First-principles data

amorphous InGaZnO4 of low density (4.75 g/cm³), In atom (bonded to 5 O; 3.47 Å from the defect) at an O vacancy holding one H (charge -1; as H on metal; the missing O was bonded to 3 In; nearest metals In at 2.0 Å, In at 2.6 Å, In at 2.9 Å, Zn at 3.1 Å and In at 3.6 Å) / r²SCAN (remark: not checked against measurements; a learned potential made the glass; metals trap two of the electrons, and in HSE06 such forms are almost never as stable as charge +1; without the cell's charged background, about 0.2 eV higher per unit of positive charge; with the core hole its sign may differ) / initial-state In 1s core-level shift (CLS) from the mean In binding energy in the defect-free film: 0.15 eV / defect-induced initial-state shift in the In 1s binding energy of the same atom: 0.23 eV